Calculated properties

r2SCAN run on hexagonal CrH9Pu (#187) finished: energy gain of the FM state over the most stable alternative spin configuration = -31.2 meV per magnetic atom
r2SCAN run on cubic Co2FeMn (#225) finished: energy gain of the FM state over the most stable alternative spin configuration = 260 meV per magnetic atom
r2SCAN+U run on triclinic Cr2Li3O5 (#1) finished: energy gain of the FM state over the most stable alternative spin configuration = -9 meV per magnetic atom
r2SCAN+U run on tetragonal CrO (#131) finished: energy gain of the FM state over the most stable alternative spin configuration = -275 meV per magnetic atom
r2SCAN+rVV10 run on orthorhombic Cr2CsF6 (#74) finished: energy gain of the FM state over the most stable alternative spin configuration = 4.8 meV per magnetic atom
r2SCAN run on L21 Co2SiV finished: energy gain of the FM state over the most stable alternative spin configuration = 98.7 meV per magnetic atom
r2SCAN run on tetragonal BaMn2N2 (#139) finished: energy gain of the FM state over the most stable alternative spin configuration = -670 meV per magnetic atom
r2SCAN run on orthorhombic BCFeV (#63) finished: energy gain of the FM state over the most stable alternative spin configuration = 4 meV per magnetic atom